Calculated properties

Within rev-vdW-DF2//r²SCAN+rVV10, the etch step (*Si)2(*SiH)Si(OH) + H2O(g) → (*Si)2Si(OH)2 + *SiH2 (H2O breaking the Si-Si dimer bond) on Si(100)-(2×1) with mixed OH/H termination, one OH and one H on every dimer, all OH on a common side of the row (1.18 nm² cell) (remark: not checked against measurements) is found to have an adsorption energy before reaction (negative if bound) of -0.62 eV and a reaction energy (from the separated reactants to the product) of -0.89 eV.